Calculated properties

When a neutral Nb vacancy (8-fold site) in Nb5Ge3 in P63/mcm (32-atom cell) is calculated with r²SCAN-L, the D(E) averaged from about 0.4 eV below to about 0.4 eV above E_F is 0.666 states/eV per atom. When rhombohedral CoSnF6 in No. 148 is calculated with r2SCAN, the maximum local spin moment is 2.708 μ_B. When a (100)-oriented surface of tetragonal BeZn3Te4 in No. 121 (film thickness 8.9 Å) is calculated with r2SCAN, the surface formation energy is 0.9 J/m^2. When orthorhombic ordered TaSi0.5Ge1.5 in No. 38 is calculated with PBEsol, the ΔE_f is -0.3 eV atom⁻¹.